Calculated properties

When Cd2SiO4 (I4/mmm) (on the lattice of Sr2SiO4) is calculated with DFT-PBEsol (remark: without LO-TO splitting), the ω$_{max}$(Γ) is 582 1/cm. When Pd$_{2}$Fe$_{2}$Sc$_{3}$Zr (I4mm) is calculated with PET-OMat-S (machine-learned potential), the formation enthalpy is -0.5 eV/atom.